Simulation summary

Within HSE06 hybrid DFT, a Pd atom occupying a Ga lattice site (Pd(Ga)) in ordered Ga0.75Al0.25P [#215] (atomically ordered alloy) is found to have a closest palladium–phosphorus distance, charge state +1 of 2.31 Å, a displacement of Pd from the lattice site in charge state +1 of 0.27 Å, a closest palladium–phosphorus distance, charge state -2 of 2.35 Å, a displacement of Pd from the lattice site in charge state -2 of 0.02 Å, a closest palladium–phosphorus distance, charge state -3 of 2.33 Å and a displacement of Pd from the lattice site in charge state -3 of 0.01 Å.